## BaSn5Te6 (C2/m, no. 12)
rev-vdW-DF2 results
remark: doubtful: it includes the strain energy of another functional's geometry
energy of formation: -0.54 eV/atom